[LDA] In4GaAsSb4 (space group Imm2): calculated bandgap energy = 0.00 eV
[HSE06] NaTaN2 (space group I-42d): calculated bandgap energy = 3.52 eV
[MS0] LaIr4B4 (space group P42/n): calculated bandgap energy = 0.00 eV
[HSE06] Cu4Ag2PdIn3Sn2 (space group Pm): calculated bandgap energy = 0.00 eV
[HSE06] CaMg2Cu2 (space group I4/mmm), (100) surface, 6.2 Å film: calculated bandgap energy = 0.00 eV
[HSE06+D3(BJ)] MgSc2Br6 (space group C2/m): calculated bandgap energy = 0.00 eV
[vdW-DF-cx] Nb3ReSe8 (space group Cm), sheet, layer count 2: calculated bandgap energy = 0.00 eV
[r2SCAN] CuZnP2O7 (space group C2/c): calculated bandgap energy = 0.88 eV
[TASK] SrZrPt2, (110) film, about 10 Å thick (on the ordered crystal's own axes), with La for the outermost Sr: calculated bandgap energy = 0.00 eV
[HSE06] CaPt2GeSi (space group P4/nmm), (100) surface plane, thickness t = 8.5 Å: calculated bandgap energy = 0.00 eV
[HSE06] hafnium dioxide (HfO2) (space group Pmn21), (100) surface plane, thickness t = 8.5 Å (remark: doubtful: two programs disagree under PBEsol): calculated bandgap energy = 4.46 eV; vs measured: HfO2 (phase not stated): band gap 6.0 eV (gate oxide)
[LDA] CdI2-type silicon(IV) sulfide (space group P-3m1): calculated bandgap energy = 1.23 eV
[HSE06] Ti2MoAl (space group P4/mmm), (110) surface plane, thickness t = 11.4 Å: calculated bandgap energy = 0.00 eV
[HISS+SOC] NaZr2AsTe2 (space group R-3m), (11-20) surface plane, thickness t = 5.9 Å: calculated bandgap energy = 0.00 eV
[HSE06] ordered PbSe0.375S0.625 (space group P2/m): calculated bandgap energy = 0.84 eV
[HSE06] cubic rhenium(VI) oxide: calculated bandgap energy = 0.00 eV; vs measured: band gap 0 eV (metallic, no gap)
[r2SCAN] Ti2NbPd8 (space group C2/m): calculated bandgap energy = 0.00 eV
[HSE06] SrTiSn3 (space group P63/mmc): calculated bandgap energy = 0.00 eV
[LDA] Mg2Rh2Al (space group P4/mbm), (100) surface, 6.3 Å film: calculated bandgap energy = 0.00 eV
[PBEsol] Fe5PtPdNi3 (space group P4mm), (110) surface plane, thickness t = 7.3 Å: calculated bandgap energy = 0.00 eV
[HSEsol] Ba2TaAs3, (100) film, slab thickness of about 13 Å, surface indexed in the ordered cell: calculated bandgap energy = 0.00 eV
[r²SCAN+D3(BJ)-ATM] MoAl (space group Fd-3m), (110) surface plane, thickness t = 4.4 Å: calculated bandgap energy = 0.00 eV
[HISS] CsHg2GaSe4, (001) film, about 9 Å thick (on the ordered crystal's own axes), with Zn for the outermost Hg: calculated bandgap energy = 3.05 eV
[LDA] Y2Ni2Cu3 (space group C2/m): calculated bandgap energy = 0.00 eV
[HSE03] Ru3GaAl2 (space group Cmmm): calculated bandgap energy = 0.00 eV
[PBEsol] YB2C (space group Pbam): calculated bandgap energy = 0.00 eV
[PBEsol] BaFeRhAs2 (space group I-4m2): calculated bandgap energy = 0.00 eV
[PBEsol] BeZnTe2 (space group Cm), (010) surface plane, thickness t = 4.1 Å: calculated bandgap energy = 2.50 eV
[vdW-DF2] Au6Sn2Bi (space group C2/c), (001) surface, 7.0 Å film: calculated bandgap energy = 0.00 eV
[TASK] Cs2Al2P2S (space group C2/m): calculated bandgap energy = 3.01 eV
[LDA] PtPd8Sn2 (space group Immm): calculated bandgap energy = 0.00 eV
[HSE06] La3GeS2 (space group P-3m1), (11-20) surface plane, thickness t = 10.6 Å: calculated bandgap energy = 0.00 eV